Relaxed structures from a DFT study of interstitial H near the interface of amorphous Al2O3 on bixbyite In2O3(001)

They can include metastable forms and reference structures, such as a clean host or a free molecule. Learned potentials proposed many of the starting structures, and made any amorphous part.

A periodic cell (Al44HIn48O138, charge +1), relaxed in HSE06:
231
Lattice="10.1571 0 0 0 10.1571 0 0 0 26.5713" pbc="T T T"
O 9.582 3.246 -0.001
O 6.447 4.014 0.172
O 1.948 4.507 0.278
O 3.87 9.505 0.36
In 2.681 7.797 0.965
In 7.869 2.706 1.127
In 0.084 4.967 1.095
In 0.213 9.856 1.086
In 7.615 7.776 1.159
In 5.292 0.585 1.254
In 2.712 2.8 1.255
In 5.358 5.45 1.279
O 9.312 1.257 2.108
O 1.198 6.444 2.148
O 6.314 9.108 2.142
O 4.196 4.056 2.249
O 4.009 6.807 2.339
O 1.717 9.183 2.424
O 8.744 4.144 2.49
O 6.801 6.357 2.535
O 9.079 8.68 2.483
O 3.668 1.352 2.56
O 6.501 1.742 2.634
O 1.376 3.641 2.697
In 7.826 0.137 3.333
In 2.657 5.253 3.322
In 9.985 2.679 3.69
In 0.486 7.769 3.655
In 5.528 7.772 3.676
In 4.92 2.688 3.769
In 2.674 0.161 4
In 7.798 5.231 4.067
O 1.356 1.702 4.846
O 6.451 3.683 4.835
O 9.117 6.811 4.81
O 4.016 8.732 4.77
O 8.755 1.274 4.877
O 3.665 4.141 4.921
O 1.736 6.362 4.885
O 6.8 9.195 4.863
O 6.33 6.442 5.242
O 1.264 9.112 5.216
O 4.111 1.337 5.287
O 9.212 4.036 5.265
In 0.166 0.496 6.225
In 2.697 2.703 6.227
In 7.789 2.695 6.23
In 5.23 4.899 6.239
In 0.17 5.586 6.218
In 2.683 7.777 6.215
In 7.766 7.781 6.209
In 5.241 9.967 6.21
O 6.356 1.355 7.193
O 1.278 4.048 7.211
O 4.107 6.435 7.197
O 9.197 9.12 7.187
O 1.733 1.279 7.596
O 9.13 1.723 7.647
O 6.806 4.117 7.561
O 8.747 6.364 7.558
O 1.349 6.815 7.649
O 6.426 8.751 7.629
O 3.66 9.198 7.559
O 4.037 3.657 7.684
In 7.773 0.16 8.402
In 2.69 5.236 8.421
In 4.879 7.786 8.739
In 0.517 2.696 8.759
In 5.584 2.686 8.766
In 9.966 7.783 8.752
In 2.702 0.161 9.108
In 7.786 5.239 9.076
O 6.427 6.815 9.839
O 9.133 3.661 9.867
O 3.642 6.378 9.945
O 1.344 8.756 9.899
O 8.745 9.208 9.949
O 6.807 1.262 9.951
O 4.041 1.714 9.953
O 1.73 4.118 9.988
O 6.388 4.046 10.29
O 9.207 6.43 10.328
O 4.115 9.139 10.338
O 1.278 1.353 10.364
In 5.24 5.566 11.22
In 5.221 0.514 11.332
In 2.695 2.667 11.343
In 7.802 2.705 11.262
In 0.155 4.873 11.284
In 2.687 7.809 11.286
In 7.758 7.78 11.26
In 0.154 9.988 11.308
O 4.152 4.012 12.172
O 1.237 6.42 12.347
O 6.326 9.116 12.292
O 9.212 1.374 12.368
O 6.446 1.8 12.631
O 8.778 4.106 12.635
O 6.809 6.332 12.573
O 4.018 6.813 12.633
O 1.373 3.64 12.747
O 9.106 8.78 12.662
O 1.717 9.179 12.691
O 3.642 1.294 12.894
In 7.729 0.148 13.406
In 2.727 5.25 13.376
In 4.929 2.74 13.846
In 5.536 7.624 13.804
In 0.436 7.749 13.798
In 10.026 2.721 13.902
In 7.881 5.282 14.127
In 2.636 0.034 14.334
O 3.808 4.253 14.82
O 8.897 6.998 14.802
O 4.265 8.991 14.891
O 6.927 8.974 15.007
O 1.097 1.415 15.103
O 6.671 3.598 15.066
O 8.686 1.11 15.179
O 5.858 1.245 15.191
O 6.151 6.173 15.246
O 2.13 6.31 15.243
O 9.282 4.101 15.349
O 1.134 8.914 15.454
Al 7.294 2.067 15.765
Al 5.52 9.815 15.773
Al 8.036 7.998 15.976
Al 10.154 0.165 16.095
Al 6.009 4.766 16.259
Al 3.024 4.949 16.282
O 3.277 1.227 16.358
O 1.546 3.908 16.391
Al 10.142 4.77 16.726
Al 1.634 7.285 16.691
Al 1.804 2.161 16.763
O 9.139 9.052 16.903
H 3.764 0.815 17.08
O 4.604 4.139 17.129
O 0.044 6.506 17.161
O 7.447 4.873 17.397
O 7.074 7.592 17.383
O 0.576 1.094 17.547
O 7.287 2.069 17.53
O 5.59 9.858 17.51
O 2.797 6.121 17.651
O 1.423 8.486 18.045
O 9.729 3.941 18.325
Al 7.967 3.456 18.434
Al 7.587 6.302 18.434
Al 9.828 8.162 18.386
O 2.399 2.829 18.461
Al 4.132 3.237 18.565
Al 5.838 8.275 18.612
Al 6.466 0.827 18.691
O 4.115 8.006 18.968
Al 0.719 0.727 19.293
O 4.936 1.786 19.309
Al 1.058 3.626 19.38
Al 3.299 6.216 19.419
O 6.196 6.604 19.41
Al 2.576 8.723 19.365
O 8.894 6.963 19.465
O 6.765 9.435 19.599
O 9.693 9.565 19.605
O 2.426 0.283 19.746
O 6.894 3.928 19.72
O 4.256 4.578 19.677
O 7.669 1.472 20.006
O 0.277 2.22 20.182
O 1.846 4.931 20.241
O 2.099 7.353 20.333
Al 5.924 5.344 20.621
Al 8.194 9.869 20.662
Al 3.916 1.034 20.773
Al 6.501 2.599 20.933
O 4.28 6.285 21.222
Al 8.562 6.811 21.28
Al 3.698 4.257 21.442
O 3.091 2.501 21.506
Al 9.283 2.297 21.608
O 5.525 1.265 21.719
O 7.306 5.697 21.735
Al 1.658 6.189 21.67
O 5.45 3.969 21.8
O 7.875 8.401 21.795
O 3.723 9.528 21.77
O 9.159 0.562 22.014
O 10.047 6.146 22.023
O 7.768 2.976 22.11
Al 3.981 7.745 22.205
O 0.155 3.425 22.52
O 2.489 4.695 22.68
Al 1.83 2.884 22.83
O 1.483 1 22.941
O 2.403 7.374 22.884
Al 6.943 4.265 23.104
Al 2.928 0.027 23.209
Al 10.156 0.104 23.408
Al 9.965 4.987 23.425
Al 6.932 8.335 23.351
Al 5.722 1.226 23.476
O 5.218 7.77 23.489
O 0.117 8.604 23.966
O 6.897 10.064 23.979
O 4.104 0.957 24.119
O 6.16 2.765 24.169
O 8.433 4.717 24.176
O 6.129 5.428 24.178
O 7.952 7.433 24.442
O 1.658 3.173 24.605
O 0.876 5.893 24.572
Al 1.765 7.734 24.565
O 2.502 9.384 24.664
O 9.49 1.088 24.782
Al 4.831 6.377 24.911
Al 2.328 4.886 25.177
O 4.109 4.611 25.299
Al 7.496 5.86 25.256
Al 7.925 0.383 25.382
Al 9.453 7.823 25.411
O 3.143 6.84 25.479
Al 0.473 2.279 25.59
Al 5.264 3.291 25.591
Al 3.229 0.503 25.761
O 6.031 6.742 26.303
O 0.887 8.107 26.337
O 8.618 9.188 26.326
O 4.215 2.027 26.441
O 1.59 1.196 26.543
O 6.942 1.194 26.528
O 8.796 6.382 26.544

A periodic cell (Al44HIn48O138, charge +1), relaxed in HSE06:
231
Lattice="10.1571 0 0 0 10.1571 0 0 0 26.5713" pbc="T T T"
O 6.443 4.011 0.17
O 1.94 4.509 0.278
O 3.862 9.499 0.362
In 2.674 7.789 0.954
In 7.863 2.702 1.121
In 0.073 4.968 1.08
In 0.206 9.845 1.077
In 5.285 0.581 1.25
In 2.704 2.797 1.246
In 7.601 7.767 1.15
In 5.343 5.445 1.265
O 9.307 1.249 2.106
O 1.189 6.436 2.146
O 6.306 9.102 2.141
O 4.19 4.052 2.247
O 4 6.802 2.336
O 1.709 9.175 2.422
O 8.742 4.138 2.486
O 6.79 6.348 2.53
O 9.069 8.671 2.481
O 3.663 1.348 2.559
O 6.497 1.737 2.635
O 1.376 3.631 2.698
In 7.822 0.131 3.323
In 2.65 5.247 3.31
In 0.48 7.764 3.644
In 9.981 2.671 3.678
In 5.522 7.764 3.665
In 4.917 2.685 3.76
In 2.67 0.154 3.989
In 7.795 5.224 4.055
O 1.354 1.695 4.841
O 6.448 3.676 4.835
O 9.116 6.803 4.804
O 4.015 8.727 4.764
O 8.751 1.266 4.875
O 3.663 4.137 4.918
O 1.736 6.355 4.88
O 6.798 9.19 4.86
O 6.329 6.437 5.238
O 1.263 9.104 5.213
O 4.112 1.332 5.284
O 9.21 4.028 5.261
In 0.165 0.489 6.213
In 2.699 2.697 6.215
In 7.788 2.688 6.221
In 5.231 4.892 6.23
In 0.171 5.577 6.203
In 2.684 7.771 6.202
In 7.766 7.776 6.195
In 5.244 9.965 6.198
O 6.356 1.351 7.199
O 1.279 4.04 7.204
O 4.11 6.43 7.19
O 9.196 9.115 7.179
O 8.749 6.356 7.55
O 3.666 9.192 7.55
O 1.736 1.274 7.588
O 9.13 1.717 7.644
O 6.809 4.111 7.562
O 1.354 6.804 7.639
O 6.431 8.749 7.623
O 4.04 3.651 7.682
In 7.773 0.157 8.392
In 2.693 5.228 8.404
In 0.52 2.691 8.744
In 4.887 7.782 8.72
In 9.968 7.774 8.729
In 5.593 2.688 8.765
In 2.715 0.159 9.091
In 7.795 5.23 9.068
O 6.434 6.813 9.826
O 4.055 1.712 9.95
O 9.141 3.651 9.867
O 3.652 6.367 9.933
O 1.349 8.75 9.868
O 8.745 9.202 9.936
O 6.822 1.26 9.968
O 1.733 4.118 9.981
O 1.29 1.349 10.348
O 6.401 4.041 10.301
O 9.216 6.423 10.319
O 4.125 9.134 10.33
In 5.254 5.579 11.211
In 2.688 7.787 11.245
In 7.768 7.771 11.245
In 5.238 0.509 11.323
In 2.698 2.673 11.32
In 7.82 2.703 11.272
In 0.157 4.862 11.281
In 0.153 9.984 11.265
O 4.156 4.03 12.15
O 1.24 6.409 12.338
O 6.344 9.12 12.294
O 9.257 1.374 12.373
O 8.788 4.104 12.641
O 6.815 6.34 12.563
O 4.022 6.833 12.632
O 9.123 8.773 12.638
O 1.707 9.154 12.627
O 6.477 1.786 12.671
O 1.383 3.628 12.747
O 3.665 1.305 12.864
In 7.785 0.139 13.39
In 2.726 5.261 13.378
In 4.954 2.804 13.785
In 0.436 7.731 13.794
In 5.543 7.656 13.793
In 10.059 2.728 13.94
In 7.892 5.296 14.125
In 2.613 -0.001 14.201
O 3.778 4.232 14.806
O 8.88 7.034 14.785
O 4.252 9.071 14.893
O 6.934 9.038 15.012
O 6.668 3.631 15.062
O 8.716 1.176 15.162
O 1.269 1.421 15.175
O 6.153 6.211 15.22
O 2.151 6.353 15.234
O 5.733 1.328 15.306
O 9.302 4.127 15.345
O 1.137 8.946 15.403
Al 7.277 2.094 15.77
Al 5.522 9.831 15.813
Al 8.051 8.039 15.982
Al 0.07 0.175 16.122
H 4.296 1.81 16.25
Al 6.026 4.827 16.27
Al 3.043 4.983 16.289
O 1.543 3.962 16.409
Al 1.629 7.278 16.713
Al 10.131 4.788 16.752
O 3.599 1.873 16.914
Al 1.848 2.251 16.863
O 9.159 9.092 16.896
O 4.61 4.298 17.139
O 0.021 6.531 17.145
O 7.47 4.886 17.382
O 7.106 7.594 17.379
O 7.283 2.076 17.529
O 5.655 9.83 17.526
O 0.633 1.104 17.558
O 2.755 6.145 17.66
O 1.419 8.509 18.028
O 9.698 3.972 18.347
Al 4.055 3.126 18.429
Al 7.949 3.461 18.44
Al 7.611 6.306 18.436
Al 9.826 8.201 18.403
O 2.268 2.895 18.579
Al 5.849 8.268 18.622
Al 6.457 0.818 18.716
O 4.122 8.009 18.953
Al 0.736 0.769 19.322
O 4.972 1.807 19.375
Al 3.293 6.191 19.419
O 6.201 6.591 19.388
Al 2.587 8.733 19.351
Al 0.975 3.675 19.462
O 8.903 6.983 19.474
O 4.202 4.51 19.63
O 6.765 9.42 19.628
O 9.698 9.597 19.611
O 6.892 3.937 19.719
O 2.427 0.288 19.761
O 7.658 1.467 20.009
O 0.215 2.234 20.214
O 1.806 4.964 20.287
O 2.1 7.372 20.331
Al 5.899 5.319 20.589
Al 8.189 9.873 20.675
Al 3.917 1.032 20.783
Al 6.448 2.586 20.907
O 4.267 6.273 21.177
Al 8.542 6.809 21.287
Al 3.662 4.223 21.398
O 3.067 2.475 21.527
Al 9.241 2.293 21.637
O 5.516 1.245 21.743
O 7.276 5.696 21.725
Al 1.643 6.204 21.674
O 5.418 3.961 21.782
O 7.872 8.399 21.807
O 3.716 9.518 21.775
O 9.134 0.558 22.039
O 10.029 6.149 22.032
O 7.723 2.972 22.099
Al 3.971 7.732 22.178
O 0.134 3.415 22.543
O 2.489 4.681 22.689
Al 1.819 2.878 22.84
O 2.401 7.364 22.886
O 1.468 0.988 22.955
Al 6.911 4.265 23.084
Al 2.92 0.018 23.209
Al 10.146 0.092 23.416
Al 9.947 4.985 23.427
Al 6.916 8.327 23.351
Al 5.712 1.218 23.488
O 5.203 7.753 23.474
O 0.108 8.59 23.969
O 6.881 10.05 23.994
O 4.093 0.944 24.131
O 6.144 2.76 24.174
O 8.411 4.711 24.168
O 6.109 5.419 24.176
O 7.936 7.424 24.444
O 1.655 3.16 24.617
O 0.862 5.885 24.576
Al 1.756 7.727 24.562
O 2.488 9.376 24.668
O 9.481 1.073 24.795
Al 4.816 6.377 24.901
Al 2.318 4.874 25.169
Al 7.479 5.848 25.249
O 4.099 4.612 25.32
Al 7.914 0.369 25.386
Al 9.442 7.807 25.408
O 3.132 6.84 25.479
Al 0.463 2.266 25.591
Al 5.255 3.29 25.591
Al 3.22 0.494 25.759
O 6.019 6.741 26.298
O 0.873 8.099 26.342
O 8.607 9.173 26.328
O 4.209 2.023 26.445
O 1.581 1.187 26.549
O 6.938 1.183 26.535
O 8.784 6.368 26.542
O 9.576 3.239 26.569

A periodic cell (Al44HIn48O138, charge -1), relaxed in HSE06:
231
Lattice="10.1571 0 0 0 10.1571 0 0 0 26.5713" pbc="T T T"
O 1.565 1.076 0
O 9.565 3.155 0.008
O 6.486 3.935 0.206
O 1.934 4.47 0.183
O 3.857 9.417 0.357
In 2.652 7.712 0.924
In 0.091 4.91 1.034
In 7.595 7.703 1.146
In 0.201 9.783 1.087
In 7.869 2.637 1.155
In 2.706 2.784 1.2
In 5.312 5.38 1.213
In 5.262 0.521 1.266
O 9.302 1.194 2.119
O 1.178 6.387 2.129
O 6.304 9.05 2.134
O 4.178 4.005 2.239
O 3.988 6.749 2.304
O 1.705 9.116 2.417
O 3.642 1.314 2.545
O 8.75 4.106 2.484
O 6.761 6.292 2.51
O 9.06 8.618 2.474
O 6.48 1.682 2.647
O 1.368 3.6 2.653
In 7.816 0.087 3.337
In 2.638 5.212 3.307
In 0.478 7.723 3.646
In 9.976 2.657 3.68
In 5.502 7.724 3.655
In 4.899 2.655 3.763
In 2.648 0.133 3.984
In 7.784 5.203 4.047
O 3.998 8.705 4.742
O 1.343 1.69 4.831
O 6.43 3.664 4.821
O 9.096 6.788 4.799
O 8.738 1.259 4.868
O 3.647 4.121 4.907
O 1.724 6.34 4.869
O 6.775 9.164 4.851
O 6.314 6.421 5.224
O 1.244 9.098 5.202
O 4.084 1.316 5.274
O 9.199 4.021 5.255
In 0.149 0.491 6.224
In 2.679 2.696 6.23
In 7.769 2.689 6.227
In 5.212 4.891 6.237
In 0.147 5.577 6.222
In 2.667 7.771 6.21
In 7.745 7.768 6.209
In 5.221 9.956 6.203
O 6.331 1.358 7.17
O 1.266 4.049 7.203
O 4.094 6.439 7.188
O 9.168 9.12 7.159
O 8.727 6.363 7.548
O 3.635 9.206 7.532
O 1.707 1.286 7.576
O 9.113 1.732 7.636
O 6.795 4.125 7.554
O 1.327 6.814 7.627
O 6.401 8.752 7.615
O 4.022 3.669 7.667
In 7.741 0.176 8.4
In 2.681 5.256 8.431
In 9.952 7.8 8.749
In 0.486 2.719 8.768
In 5.572 2.714 8.78
In 4.852 7.806 8.755
In 2.676 0.185 9.106
In 7.765 5.258 9.095
O 6.412 6.837 9.824
O 6.79 1.312 9.93
O 4.01 1.758 9.919
O 9.115 3.693 9.876
O 1.329 8.778 9.855
O 8.732 9.232 9.906
O 1.698 4.163 9.974
O 3.625 6.412 9.951
O 1.248 1.398 10.336
O 6.363 4.088 10.301
O 9.199 6.457 10.315
O 4.082 9.178 10.305
In 5.169 0.562 11.34
In 2.675 2.742 11.339
In 7.782 2.742 11.287
In 0.147 4.928 11.321
In 5.246 5.636 11.288
In 7.73 7.82 11.259
In 2.673 7.852 11.308
In 0.116 10.032 11.289
O 4.126 4.091 12.184
O 6.319 9.18 12.172
O 9.178 1.417 12.367
O 1.23 6.479 12.389
O 6.408 1.839 12.624
O 8.75 4.167 12.645
O 6.811 6.405 12.592
O 9.086 8.801 12.606
O 1.673 9.247 12.592
O 4.029 6.896 12.664
O 3.583 1.399 12.797
O 1.363 3.723 12.751
In 7.682 0.17 13.408
In 2.748 5.325 13.452
In 4.912 2.761 13.849
In 0.371 7.813 13.813
In 9.984 2.823 13.931
In 5.525 7.796 13.884
In 2.486 0.16 14.243
In 7.887 5.365 14.175
O 4.269 9.316 14.614
O 3.931 4.321 14.854
O 8.914 7.033 14.893
O 6.986 9.006 14.851
O 1.034 1.567 15.093
O 6.768 3.621 15.061
O 8.649 1.181 15.185
O 5.763 1.351 15.236
O 6.115 6.191 15.237
O 2.19 6.269 15.322
O 0.976 9.136 15.28
O 9.411 4.28 15.355
Al 7.237 2.049 15.796
Al 7.979 8.124 15.939
Al 4.713 0.166 16.006
Al 10.085 0.253 16.07
O 3.289 1.186 16.232
Al 5.988 4.749 16.205
Al 3.12 4.948 16.343
O 1.662 3.914 16.47
H 3.323 8.394 16.552
Al 1.891 2.128 16.739
Al 0.154 4.88 16.744
Al 2.026 7.405 16.782
O 9.106 9.095 16.917
O 4.672 4.053 17.167
O 0.287 6.586 17.246
O 6.993 7.646 17.331
O 7.437 4.908 17.367
O 0.596 1.117 17.531
O 5.603 10.011 17.489
O 7.356 2.11 17.562
O 3.069 6.106 17.739
O 1.412 8.604 18.088
Al 9.863 8.105 18.29
Al 8.034 3.547 18.393
O 9.805 4.013 18.355
Al 7.422 6.336 18.377
Al 5.827 8.474 18.432
O 2.434 2.787 18.524
Al 4.152 3.207 18.61
Al 6.531 0.876 18.691
O 4.22 8.203 19.071
Al 0.732 0.662 19.252
O 5.929 6.447 19.255
Al 2.597 8.744 19.345
O 5.013 1.809 19.401
Al 1.096 3.571 19.449
Al 3.847 6.383 19.365
O 8.753 6.949 19.399
O 6.822 9.426 19.526
O 9.703 9.504 19.618
O 6.945 3.891 19.721
O 2.434 0.274 19.813
O 4.24 4.525 19.756
O 7.697 1.423 20.058
O 0.265 2.153 20.174
O 2.236 7.243 20.181
O 1.821 4.689 20.625
Al 5.926 5.228 20.613
Al 8.212 9.841 20.634
Al 3.93 0.991 20.785
Al 6.5 2.534 20.924
O 4.383 6.278 21.25
Al 8.503 6.803 21.208
Al 3.638 4.198 21.509
Al 1.575 6.269 21.468
Al 9.297 2.248 21.601
O 3.101 2.407 21.559
O 7.275 5.689 21.696
O 5.543 1.187 21.751
O 5.461 3.893 21.814
O 7.834 8.379 21.775
O 3.733 9.461 21.8
O 10.005 6.155 21.939
O 9.151 0.515 22.034
O 7.782 2.944 22.11
Al 3.991 7.694 22.218
O 0.198 3.37 22.554
O 2.362 7.271 22.783
Al 1.875 2.784 22.905
O 1.47 0.913 22.96
Al 6.916 4.198 23.09
O 2.772 4.449 23.067
Al 2.925 10.127 23.207
Al 9.949 4.96 23.348
Al 6.915 8.293 23.337
Al 10.142 0.035 23.405
Al 5.707 1.165 23.493
O 5.208 7.724 23.523
O 0.112 8.528 23.947
O 6.876 10.002 24.002
O 4.09 0.888 24.144
O 8.425 4.69 24.127
O 6.16 2.698 24.194
O 6.114 5.365 24.169
O 7.945 7.391 24.421
O 0.877 5.815 24.495
Al 1.753 7.618 24.498
O 2.505 9.276 24.637
O 1.665 2.982 24.679
O 9.469 0.991 24.8
Al 4.841 6.329 24.914
Al 2.393 4.738 25.017
Al 7.5 5.816 25.218
Al 7.902 0.309 25.396
O 3.146 6.771 25.391
Al 9.45 7.762 25.396
O 4.187 4.574 25.521
Al 0.443 2.163 25.618
Al 5.302 3.204 25.642
Al 3.206 0.407 25.758
O 6.055 6.702 26.29
O 0.877 8.024 26.317
O 8.607 9.113 26.33
O 6.927 1.123 26.547
O 4.211 1.941 26.451
O 8.796 6.316 26.515

A periodic cell (Al44HIn48O138, charge -1), relaxed in HSE06:
231
Lattice="10.1571 0 0 0 10.1571 0 0 0 26.5713" pbc="T T T"
O 1.565 1.107 0.005
O 9.563 3.19 0.01
O 6.507 3.977 0.202
O 1.938 4.524 0.197
O 3.853 9.439 0.35
In 2.639 7.741 0.937
In 0.086 4.936 1.04
In 0.196 9.81 1.092
In 7.865 2.664 1.16
In 2.705 2.814 1.197
In 5.292 5.401 1.193
In 7.591 7.721 1.15
In 5.258 0.541 1.265
O 9.293 1.214 2.111
O 1.17 6.411 2.131
O 6.296 9.067 2.128
O 4.179 4.021 2.241
O 3.977 6.764 2.292
O 1.698 9.132 2.414
O 3.635 1.327 2.538
O 8.75 4.123 2.485
O 6.751 6.302 2.502
O 9.055 8.635 2.476
O 6.477 1.696 2.644
O 1.361 3.615 2.649
In 7.805 0.096 3.334
In 2.635 5.22 3.305
In 5.5 7.724 3.649
In 9.974 2.661 3.678
In 0.465 7.728 3.65
In 4.889 2.658 3.76
In 2.65 0.132 3.98
In 7.768 5.2 4.042
O 3.99 8.692 4.733
O 1.335 1.679 4.816
O 6.424 3.656 4.817
O 9.089 6.775 4.79
O 6.771 9.154 4.841
O 8.735 1.252 4.859
O 3.636 4.112 4.904
O 1.713 6.329 4.864
O 9.188 4.008 5.25
O 6.303 6.41 5.218
O 1.244 9.085 5.195
O 4.08 1.303 5.265
In 0.142 0.47 6.212
In 2.671 2.675 6.223
In 7.761 2.672 6.222
In 5.205 4.873 6.234
In 0.14 5.554 6.215
In 2.661 7.748 6.204
In 7.74 7.749 6.2
In 5.215 9.937 6.194
O 9.168 9.091 7.143
O 6.326 1.335 7.153
O 1.253 4.018 7.195
O 4.083 6.412 7.181
O 6.783 4.1 7.547
O 8.715 6.332 7.537
O 3.635 9.174 7.518
O 1.703 1.252 7.555
O 9.104 1.699 7.623
O 1.323 6.778 7.619
O 6.395 8.724 7.601
O 4.012 3.642 7.657
In 7.738 0.142 8.384
In 2.665 5.211 8.428
In 9.939 7.747 8.741
In 4.858 7.764 8.739
In 0.478 2.677 8.757
In 5.558 2.683 8.768
In 2.674 0.136 9.084
In 7.76 5.222 9.091
O 9.097 3.649 9.848
O 6.407 6.801 9.823
O 1.33 8.718 9.837
O 6.772 1.268 9.901
O 3.998 1.711 9.897
O 3.635 6.35 9.935
O 8.714 9.167 9.879
O 1.682 4.105 9.973
O 1.258 1.329 10.298
O 6.346 4.054 10.291
O 9.197 6.398 10.314
O 4.082 9.12 10.289
In 0.111 9.97 11.244
In 5.184 0.515 11.295
In 2.64 2.66 11.326
In 7.763 2.705 11.273
In 0.113 4.824 11.336
In 5.249 5.6 11.298
In 2.683 7.756 11.271
In 7.734 7.769 11.256
O 4.085 4.04 12.141
O 9.154 1.347 12.194
O 6.32 9.142 12.185
O 1.233 6.372 12.348
O 6.349 1.819 12.584
O 6.826 6.356 12.595
O 9.105 8.749 12.582
O 1.674 9.119 12.563
O 8.732 4.097 12.651
O 4.032 6.842 12.681
O 3.599 1.298 12.766
O 1.321 3.568 12.774
In 7.723 0.178 13.368
In 2.706 5.217 13.42
In 0.39 7.744 13.74
In 4.891 2.776 13.778
In 5.589 7.791 13.877
In 9.931 2.61 13.989
In 2.569 0.016 14.126
In 7.943 5.321 14.183
O 0.794 0.927 14.82
O 3.841 4.206 14.837
O 4.24 9.091 14.841
O 8.343 1.498 14.861
O 8.95 7.036 14.86
O 7.037 9.065 14.862
O 6.646 3.724 15.072
O 5.486 1.442 15.334
O 9.48 4.221 15.346
O 2.109 6.072 15.301
O 6.192 6.301 15.259
O 1.374 8.578 15.408
Al 7.04 2.126 15.753
Al 8.094 8.201 15.907
Al 4.627 0.129 16.087
O 2.912 0.652 16.291
Al 3.12 4.913 16.326
Al 6.054 4.908 16.251
Al 0.693 10.031 16.326
O 1.73 3.766 16.587
Al 1.71 7.225 16.633
Al 0.172 4.731 16.779
O 9.339 9.104 16.841
Al 2.255 2.112 17.167
H 3.977 2.324 17.215
O 4.703 4.467 17.236
O 0.169 6.49 17.277
O 7.523 4.948 17.367
O 7.194 7.745 17.365
O 7.254 2.143 17.528
O 5.547 9.973 17.547
O 0.779 1.146 17.636
O 2.891 6.212 17.657
O 1.46 8.64 17.898
Al 9.879 8.149 18.335
Al 7.999 3.532 18.398
O 9.784 3.986 18.422
Al 7.597 6.383 18.366
Al 4.199 3.292 18.542
Al 5.898 8.399 18.504
Al 6.486 0.903 18.691
O 2.433 2.899 18.834
O 4.179 8.143 18.92
Al 2.603 8.805 19.23
Al 3.618 6.397 19.329
O 6.132 6.612 19.279
Al 0.744 0.775 19.366
O 5.055 1.907 19.481
O 8.869 7.014 19.456
Al 1.043 3.664 19.584
O 6.819 9.477 19.558
O 9.749 9.563 19.622
O 6.906 3.965 19.695
O 4.224 4.645 19.72
O 2.463 0.304 19.79
O 7.701 1.492 20.018
O 2.094 7.356 20.096
O 0.249 2.221 20.285
Al 5.902 5.342 20.557
Al 8.211 9.915 20.639
O 1.822 4.831 20.684
Al 3.948 1.078 20.807
Al 6.465 2.6 20.887
O 4.334 6.424 21.165
Al 8.479 6.869 21.235
Al 3.622 4.268 21.513
Al 1.519 6.421 21.465
O 3.092 2.469 21.595
Al 9.277 2.318 21.683
O 7.245 5.753 21.699
O 5.555 1.25 21.776
O 5.434 3.993 21.779
O 7.834 8.45 21.788
O 3.74 9.536 21.799
O 9.977 6.231 21.973
O 9.132 0.574 22.054
O 7.752 3.021 22.087
Al 3.999 7.779 22.222
O 0.203 3.441 22.598
O 2.352 7.363 22.757
Al 1.891 2.846 22.948
O 1.458 0.967 22.968
Al 6.888 4.284 23.056
O 2.816 4.492 23.115
Al 2.921 0.032 23.207
Al 6.915 8.352 23.348
Al 10.137 0.079 23.417
Al 9.94 5.031 23.372
Al 5.709 1.223 23.509
O 5.207 7.781 23.523
O 0.106 8.573 23.949
O 6.875 10.054 24.015
O 8.406 4.745 24.118
O 4.087 0.936 24.153
O 6.145 2.765 24.187
O 6.095 5.423 24.163
O 7.94 7.435 24.423
O 0.877 5.878 24.5
Al 1.746 7.671 24.497
O 2.504 9.322 24.63
O 1.678 3.027 24.712
O 9.467 1.036 24.807
Al 4.841 6.385 24.921
Al 2.413 4.803 25.036
Al 7.486 5.856 25.22
Al 7.904 0.346 25.409
O 3.139 6.798 25.358
Al 9.447 7.795 25.399
Al 0.447 2.2 25.63
O 4.207 4.629 25.587
Al 5.311 3.242 25.654
Al 3.205 0.443 25.762
O 6.055 6.749 26.29
O 0.882 8.061 26.311
O 8.61 9.148 26.335
O 6.917 1.163 26.543
O 4.215 1.975 26.456
O 8.794 6.351 26.511
